DFT results

Task: estimate the HSE06+D3(BJ) result for TeSe3O8 in Ama2, no. 40.
Answer: atomic volume 14.7 Å3/atom

Q: What does HISS give for Cu2CdSiSeSTe2 in P1, no. 1?
A: The bulk modulus K is 61 GPa.

Q: What does HSE06 give for ScAg2Ga2 in I4/mmm, no. 139?
A: The atomic volume is 18.7 Å3/atom.

Q: What does r2SCAN give for Ba3MgO in Pm-3m, no. 221?
A: The ΔE_f is -1.12 eV per atom.

Q: What does PBEsol give for Na3LuO3 in Pm-3m, no. 221?
A: The bulk modulus K is 93 GPa.

Task: estimate the Stillinger-Weber (force field) result for HgZn3Se2Te2 in R3m, no. 160 (+2% uniaxial strain along [1-100], other dimensions held).
Answer: E_strained − E_unstrained 3.171 meV per atom and uniaxial stress (tension positive) 1.850 GPa

Q: What does r2SCAN give for InYSn2 in P4/mmm?
A: The atomic volume is 25.5 Å3/atom.

Q: What does r2SCAN+SOC give for Na2AcBiSe4 in P2/m?
A: The atomic volume is 28.8 Å3/atom.

Task: estimate the HSEsol result for ZrSi3CGe3 in Pmm2, no. 25.
Answer: atomic volume 19.2 Å3/atom

Task: estimate the SG4 result for InAlPAs in P-4m2, no. 115.
Answer: ΔE_f -0.27 eV per atom

Q: What does r2SCAN give for LaGaGe in P6/mmm, no. 191?
A: The room-temperature resistivity is 59.7 uOhm cm.

Task: estimate the AM05 result for PtPdCo2Ni2 in Imm2.
Answer: DOS within ~0.4 eV of E_F 1.422 states/eV per atom, spin polarisation in the vicinity of the Fermi level -71.01 % and largest atomic spin magnetic moment 1.821 μ_B